formula, space group, case, theory, remark, result
amorphous form of Ga2O3, -, "Ga atom (bonded to 5 O; 3.68 Å from the defect) at interstitial H (charge -1; as H on metal; nearest metals Ga at 1.6 Å, Ga at 2.0 Å, Ga at 2.7 Å, Ga at 2.9 Å and Ga at 2.9 Å)", LAK on r²SCAN geometries, such values missed their lab check; a learned potential made the glass; usually not the lowest form at this charge, quadrupole coupling C_Q of ⁷¹Ga 5.3 MHz
vanadium nitride (VN), "P-6m2, #187", "vacancy-mediated hafnium diffusion, on the V sublattice, in a pair with one V vacancy", r2SCAN meta-GGA, not checked against measurements; a structure wasn't relaxed in its final electronic state; activation energies built on it missed their lab check, migration barrier (within the (001) plane) 2.67 eV; upper bound on the migration barrier (in all three dimensions) 3.06 eV; top of the highest hop in which the guest moves (above the lowest guest-vacancy pair) 2.06 eV
reaction MoBr4* + SiH3* → MoBr3* + SiH3Br* on hexagonal MoSi2(10-11) with Si termination, -, -, harmonic transition-state theory on RPBE//rev-vdW-DF2, "the surface itself rearranges; the path's real top is probably higher; only an estimate, as no saddle converged; further bonds break past the saddle", "log10 of the forward rate constant in s⁻¹ (200 °C, per site at unit coverages) 8.0; log10 of the forward rate constant in s⁻¹ (300 °C, per site at unit coverages) 8.8; log10 of the forward rate constant in s⁻¹ (400 °C, per site at unit coverages) 9.4; log10 of the backward rate constant in s⁻¹ (300 °C, per site at unit coverages) 8.9"
amorphous InZnO_x (In/Zn = 1/5), -, "Zn atom (neighbours O at 1.87, 1.96, 2.04, 2.07 and 2.45 Å; nearest metal Zn at 2.74 Å; 3.59 Å from the defect) at interstitial H (charge +1; as a hydroxyl; nearest metals Zn at 2.2 Å, Zn at 2.3 Å, Zn at 2.4 Å, Zn at 2.5 Å and Zn at 2.6 Å)", r2SCAN meta-GGA, such values missed their lab check; a learned potential made the glass, quadrupole coupling C_Q of ⁶⁷Zn -27.7 MHz; field-gradient asymmetry η 0.12
amorphous 1:3:2 indium-gallium-zinc oxide, -, "O atom (bonded to 1 In, 2 Ga and 1 Zn; 3.93 Å from the defect) at interstitial H (charge -1; as H on metal; nearest metals Ga at 1.6 Å, Zn at 1.8 Å, Ga at 3.1 Å, In at 3.2 Å and Ga at 3.3 Å)", r2SCAN meta-GGA, "such values missed their lab check; a learned potential made the glass; usually not the lowest form at this charge; the sign means little, as η is near 1", quadrupole coupling C_Q of ¹⁷O -3.17 MHz; field-gradient asymmetry η 0.94
perovskite SrTiO3/SrHfO3 (110) superlattice, -, "alternating 2 and 2 cation layers, stress-free, SG Pc (No. 7), pseudocubic a ≤ b, single-domain, T = 0 K, clamped lattice", DFT-LDA, "the same calculation in r2SCAN+rVV10 missed its lab check; the cell is polar, so this may be a frozen ferroelectric's response; omits the quantum motion that keeps real SrTiO3 non-polar", mean static permittivity 48.6; static permittivity normal to the layers 61.1; static permittivity along a 56.9; static permittivity along b 56.9; static permittivity along c 32.2
hydroxyl-covered (0001) face of alpha-Al2O3 bearing 15.3 bridged OH groups per square nanometre, -, "C atom (in C10H14IrO4; bonded to 3 H and C; C-C 1.52 Å; one of 2 alike) of the adsorbed product of the step O-H* + Ir(acac)3 → O-Ir(acac)2* + Hacac, surface coverage 0.73 nm⁻²", r²SCAN+rVV10, the product may have lower forms, bond length C-H 1.09 Å; height above the adsorbate-free surface's top heavy atom 4.3 Å
oxygen vacancy near the a-HfO2/a-In3GaZn2O8 interface, -, "2.0 Å into the amorphous In3GaZn2O8 from interface 2, total charge 0, reaction: the O vacancy + H2 → 2 H on its cations", HISS, "one path at one site in one model; only one step of a longer route, starting from an intermediate; not checked against measurements", forward barrier 0.57 eV; reverse barrier 0.95 eV; reaction energy (final less initial state) -0.38 eV
zinc oxide (ZnO), -, "sodium-sulfur pair (Na_Zn–S_O), lowest formation energy configuration for each q", HSE06 hybrid DFT, the pair may not be bound; not checked against measurements, "lowest principal value of the elastic dipole (positive if it expands the crystal) (charge -1, Fermi level at the valence band top) 12.6 eV; middle principal value of the elastic dipole (positive if it expands the crystal) (charge -1, Fermi level at the valence band top) 15.0 eV; highest principal value of the elastic dipole (positive if it expands the crystal) (charge -1, Fermi level at the valence band top) 15.0 eV"
rutile germania, -, substitutional beryllium impurity at the germanium site (Be_Ge), r2SCAN meta-GGA, -, Bader charge of the Be atom (defect charge 0) 1.79 e; Bader charge of the Be atom (defect charge -1) 1.80 e; Bader charge of the Be atom (defect charge -2) 1.80 e
oxidative reaction of CH3C(O)OOH with the Si–Si linkage of the silicon model cluster Si(OH)3–SiF3 in aqueous medium, -, "explicit solvation by 3 extra waters, 1 molar etchant, oxidation in more than one elementary step", B3LYP-D4/C-PCM, this method missed its lab check, Gibbs energy rise at 25 °C (between the two points that set ωB97M-V's barrier) 6.7 kJ/mol
bond-breaking step AlH2(CH3)* → AlH2* + CH3* on the Al/Cu-terminated (101) slab of θ-CuAl2, -, -, rev-vdW-DF2, this method puts whole depositions too far uphill, reaction energy (each species adsorbed separately) 0.26 eV